Simulation summary

formula, case, method, remark, result
AlSb (space group F-43m) doped with 5.4×10²⁰ cm⁻³ Sn occupying 3.12% of the Al sublattice, "neutral dopants in a periodic supercell, lattice constants fixed at the undoped r2SCAN+rVV10 values, without SOC", TASK on r²SCAN geometries, not checked against measurements, "host-core-aligned shift of the valence band maximum (VBM) with doping -0.014 eV; unfolded spectral weight of the valence band maximum 99 %; tin character of the valence band edge 0.9 %; spin splitting at the top of the valence band (E_minority − E_majority) 0.015 eV; shift of the conduction band minimum on doping, referenced to the host atomic cores 0.000 eV; spectral weight retained by the conduction band edge 83 %"
amorphous oxide of In and Zn in the atomic ratio 1:3, "In atom (with a share of the trapped electrons; neighbours O at 2.10, 2.13, 2.26, 2.36 and 2.36 Å; nearest metal Zn at 3.00 Å; 2.18 Å from the defect) at an O vacancy (charge 0; the missing O was bonded to 2 In and 2 Zn; nearest metals Zn at 1.8 Å, In at 2.2 Å, In at 2.2 Å, Zn at 2.4 Å and Zn at 3.1 Å)", LAK on r²SCAN geometries, "such values missed their lab check, which had only other elements; a learned potential made the glass; it may ionize in a larger cell", C_Q (e²qQ/h) of ¹¹⁵In -289 MHz; EFG asymmetry parameter η 0.55